DFT results

According to ωB97M-V/SMD//B3LYP-D4, the aqueous cleavage of the In-As bond of In(OH)2(H2O)-AsH2 (a cluster model of InAs) by acid hydrolysis with H3O⁺ (1 further explicit water, etchant at 1 mol/L, hydrolysis) (remark: this method missed its lab check; includes the metal's uptake of water; the metal may hold too few waters; with so few waters the separated reactants lie too high, so the etchant seems too reactive) has a Gibbs free energy of the reactant complex relative to the separated reactants at 25 °C of -59.7 kJ/mol, a G(TS1) − G(separated reactants), 3 H transfers, 25 °C of 56.2 kJ/mol, a ΔG(separated reactants → intermediate) at 25 °C (bond intact, no new groups on the metal other than aqua ligands) of -8.8 kJ/mol and a ΔG(separated reactants → product complex) at 25 °C of 3.6 kJ/mol.
At the ωB97M-V/SMD//B3LYP-D4 level, the splitting of the silicon model compound SiF₃-SiH₂OH at the Si-Si bond by the OH⁻ anion in water (3 further explicit waters, etchant at 1 mol/L, associative path) (remark: this method missed its lab check) shows a Gibbs free energy of the reactant complex relative to the separated reactants at 25 °C of -26.6 kJ/mol, a ΔG‡(TS1) vs. separated reactants (Si–O formation + H transfer, 25 °C) of -11.2 kJ/mol, a ΔG(INT1, adduct) at 25 °C relative to separated reactants of -80.4 kJ/mol, a Gibbs energy of the second transition state relative to the separated reactants (Si-O forms, Si-Si breaks and H transfer, 25 °C) of 14.3 kJ/mol, a relative Gibbs energy ΔG of INT2 (bond cleaved, incoming group bound to the central atom, 25 °C, separated reactants as zero) of -27.4 kJ/mol and a Gibbs free energy of TS3 (3 H transfers) relative to the separated reactants at 25 °C of -5.6 kJ/mol.
According to ωB97M-V/SMD//B3LYP-D4, the aqueous cleavage of the Si-N bond of the silicon oxynitride cluster model Si(OSiH₃)₂(NH₂)-NHSiH₃ by HF with HCl (3 further explicit waters, etchant at 1 mol/L, its parts already together, associative path) (remark: this method missed its lab check) has a Gibbs free energy of the reactant complex relative to the separated reactants at 25 °C of -18.7 kJ/mol, a ΔG‡(TS1) vs. separated reactants (Si–F formation + H transfer, 25 °C) of -6.4 kJ/mol, a ΔG(INT1, adduct) at 25 °C relative to separated reactants of -42.0 kJ/mol, a Gibbs free energy of the second transition state (H transfer) relative to the separated reactants at 25 °C of -40.7 kJ/mol, a free energy of intermediate 2 (an adduct) with respect to the isolated reactants at 25 °C of -56.2 kJ/mol and a ΔG‡ for Si-O bond formation via TS3 measured from the separated reactants at 25 °C of -46.2 kJ/mol.
At the LC-ωPBE-D3(BJ)/SMD//B3LYP-D4 level, the hydrolytic cleavage by H₃O⁺(aq) of the Si–O bond in Si(OH)₃-OH (6 further explicit waters, etchant at 1 mol/L, associative path) (remark: this method missed its lab check; probably too high, as the hydronium must stay beside the bond) shows a Gibbs free energy of the reactant complex relative to the separated reactants at 25 °C of 18.7 kJ/mol, a ΔG(INT1, adduct) at 25 °C relative to separated reactants of 63.4 kJ/mol, a free energy of intermediate 2 (an adduct) with respect to the isolated reactants at 25 °C of 63.0 kJ/mol, a Gibbs free energy change from the isolated reactants to transition state 3 (silicon–oxygen bond scission) at 25 °C of 67.3 kJ/mol and a ΔG(separated reactants → product complex) at 25 °C of 21.5 kJ/mol.